Q: What does one-shot HSE06 on r²SCAN+rVV10 orbitals and geometries give for a free-standing (111) film of 5 cation layers cut from cubic P-43m HfO2 (in-plane lattice relaxed, with areas as cut, bare, held to its symmetry) (remark: not checked against measurements; keeps its phase only while its symmetry is held; the k-mesh can miss a band edge)?
A: The E_vac − E_VBM at the surface with the higher E_vac is 8.30 eV, the ionization potential (IP) at the face with the lower vacuum level is 7.71 eV, the electron affinity of the surface with the higher vacuum level is 2.48 eV, the electron affinity of the surface with the lower vacuum level is 1.89 eV and the calculated E_gap (counting any surface states) is 5.82 eV.

Task: estimate the PBEsol ΔSCF on r²SCAN geometries result for an Al atom (bonded to 5 O at 1.73 to 2.16 Å; 3.9 Å into the amorphous Al2O3 from the electrode's outer plane) in a stack of TiN(001)/amorphous Al2O3/TiN(001) with an excess of 5.2 O atoms nm⁻² (remark: atoms' shifts narrowly missed their lab check; one small model of the interface; the stack has a lower, rebuilt form; the shift's zero is unsure by a few tenths of an eV; the frozen core made Al's shifts 12% off in test molecules).
Answer: Al 2p CLS vs. mean BE in a-Al2O3 at 3–5.5 Å from the metal 0.21 eV, Al 2p BE shift excluding final-state screening, referenced to the mean line of the amorphous Al2O3 region 3 to 5.5 Å from the metal 0.23 eV and final-state part of the Al 2p CLS (vs. a-Al2O3 mean, 3–5.5 Å from the metal) -0.02 eV

Task: estimate the ωB97M-V//r²SCAN+rVV10 with a CCSD(T) cluster correction result for the reaction O-H* + O-AlCl2* → (O)2AlCl* + HCl (later ligand exchange; following O-H* + AlCl3 → O-AlCl2* + HCl; the grafted Al is bonded to one O and one OH of the surface) on α-cristobalite SiO2(101) with 4.9 single silanols per nm² (1.63 nm² cell) (remark: r2SCAN+rVV10 missed its lab check on barriers; a lower path may exist).
Answer: activation barrier 1.32 eV, activation energy of the reverse reaction starting from the adsorbed products 0.11 eV and overall barrier height, largest energy difference between any state and a later, higher one, counting desorption 1.38 eV

Q: What does DFT-r2SCAN give for a free-standing 4.02 nm thick (110) film of IrAl (space group Pm-3m) (19 atomic layers, 300 K, current along [001]) (remark: not checked against measurements)?
A: The ballistic-limit G/W is 20.4 G₀/nm, the specific ballistic conductance G_b/A is 0.393 ×10¹⁵ S/m², the ballistic conductance per unit area relative to bulk is 1.22 and the (σ/τ)/(σ/τ)_bulk at equal constant τ is 0.970.

Task: estimate the ωB97M-V//ωB97X-D3(BJ) result for the gas-phase dissociative ionization e⁻ + c-C4HF7 → c-C4F7 + H⁺ + 2 e⁻ (parent molecule: heptafluorocyclobutane).
Answer: thermodynamic threshold (T = 0 K) 17.65 eV

Q: What does r²SCAN+rVV10 give for Ta(NtBu)(NEt2)3 adsorbed on Ru(0001), with a quarter layer of O in hcp hollows (2×2) (coverage 0.57 per nm², intact)?
A: The net QTAIM charge of the adsorbate is 0.45 e and the work function shift upon adsorption is -1.16 eV.

Task: estimate the DFT-HSE06 result for silver incorporated on the silicon sublattice in beta-Si3N4.
Answer: d_min(Ag–N), q = +1 1.93 Å, off-centre displacement of the Ag atom at charge +1 0.45 Å, d_min(Ag–N), q = 0 1.96 Å, off-centre displacement of the Ag atom at charge 0 0.14 Å, d_min(Ag–N), q = -1 2.01 Å and off-centre displacement of the Ag atom at charge -1 0.17 Å

Q: What does DFT-HSE06 give for cobalt incorporated on the silicon sublattice in 4H-SiC (on the hexagonal site of Si, net spin 4 μB at charge -1 and 3 μB at charge -2) (remark: the spin is unsure)?
A: The (2−/−) CTL above the VBM is 1.86 eV and the (2−/−) CTL below the CBM is 1.28 eV.

Q: What does harmonic transition-state theory on optB88-vdW//rev-vdW-DF2 give for the reaction SiH3OCH3* → SiH2OCH3* + H* on Si-terminated NbSi2(10-12) (remark: the same calculation in rev-vdW-DF2 missed its lab check on barriers)?
A: The log10 of the forward rate constant in s⁻¹ at 200 °C is 13.0, the log10 of the forward rate constant in s⁻¹ at 300 °C is 13.1, the log10 of the forward rate constant in s⁻¹ at 400 °C is 13.1 and the log₁₀ of the surface reaction probability per collision from the gas phase at 300 °C is 0.0.

Q: What does ωB97M-V//ωB97X-D3(BJ) give for gas-phase silyl group transfer between InCl3 and SiH2Cl2 producing In(SiHCl2)Cl2 and HCl?
A: The Eckart tunneling coefficient of the highest-lying transition state at 100 °C is 3, the Eckart tunneling coefficient of the highest-lying transition state at 200 °C is 1.9, the Eckart tunneling coefficient of the highest-lying transition state at 300 °C is 1.5 and the Eckart tunneling coefficient of the highest-lying transition state at 400 °C is 1.4.

Q: What does scalar-relativistic ωB97M-V give for an isolated neutral P–Hf atom pair (lowest electronic state found, relative to the separate atoms) (remark: not checked against measurements)?
A: The pair potential V(r) at r = 0.6 Å is 827.3 eV, the pair potential V(r) at r = 0.7 Å is 486.3 eV and the pair potential V(r) at r = 0.8 Å is 302.0 eV.

Task: estimate the rev-vdW-DF2 result for a 3-atom Ru cluster on bare α-Al2O3(0001) (unreacted with the surface) (remark: the same calculation in r2SCAN+rVV10 missed its lab check; the flat form isn't level).
Answer: energy of the heaped or upright form less the flat-lying form 0.23 eV

Q: What does r²SCAN-D4/SMD//B3LYP-D4 give for the aqueous cleavage of the Ge-O bond of Ge(OGeH3)(OH)2-OGeH3 (a cluster model of GeO2) by HCl (3 further explicit waters, etchant at 1 mol/L, its parts already together, associative path) (remark: this method missed its lab check)?
A: The overall free-energy barrier ΔG‡ (25 °C, largest climb from the reactants or any earlier minimum) is 26.8 kJ/mol and the log10 k (Eyring, per bond, k in s⁻¹, 25 °C, 1 M preassociated etchant) is 8.1.

Q: What does ωB97M-V//PBE0-D3(BJ) give for gaseous NbI5 (10 Pa in 100 Pa of N2) (remark: not checked against measurements)?
A: The log10 of the thermodynamic equilibrium fraction of formula units found as monomers at T = 100 °C is 0.0, the log10 of the thermodynamic equilibrium fraction of formula units found as monomers at T = 200 °C is 0.0, the log10 of the thermodynamic equilibrium fraction of formula units found as monomers at T = 300 °C is 0.0 and the log10 of the thermodynamic equilibrium fraction of formula units found as monomers at T = 400 °C is 0.0.

Q: What does transition-state theory on optB88-vdW//r²SCAN+rVV10 (no better than guessing on published processes) give for the initial uptake of (2,4-dimethylpentadienyl)(ethylcyclopentadienyl)ruthenium after the inhibitor acetic acid (100 Pa; a layer with a one-molecule gap in each cell wherever it stays) on bare ruthenium(0001) versus amorphous SiO2, OH coverage 4.1 nm⁻² (precursor at 10 Pa) (remark: r2SCAN+rVV10 missed its lab check on sticking probabilities; first steps on ideal surfaces, not a film's selectivity; one patch of a glass that a learned potential made; the slab has a lower form; this approach missed its lab check on selectivity; uptake on Ru(0001) is rough; uptake on SiO2 may be too low)?
A: The log10 of the uptake selectivity for Ru(0001) over SiO2 (ratio of rates) at 150 °C is -7.4.

Task: estimate the scalar-relativistic PBE0 result for an isolated neutral Be–Ta atom pair (lowest electronic state found, classical scattering by the repulsive part of the potential, by centre-of-mass energy) (remark: not checked against measurements).
Answer: σ_MT(E = 100 eV) 2.35 Å², σ_MT(E = 300 eV) 1.32 Å², σ_MT(E = 1000 eV) 0.616 Å² and σ_MT(E = 3000 eV) 0.271 Å²